Simulation summary

r²SCAN+rVV10 run on MoB2S4 (space group R3m), temperature: 400, grain: 100 finished: lattice contribution to the c-axis thermal conductivity at 400 K from Boltzmann transport theory at the r2SCAN level = 2.20 W/(m K)
r2SCAN meta-GGA run on C3 Si4 Sr4 (space group P2₁, No. 4), temperature: 400 finished: lattice contribution to the c-axis thermal conductivity at 400 K from Boltzmann transport theory at the r2SCAN level = 0.48 W/(m K)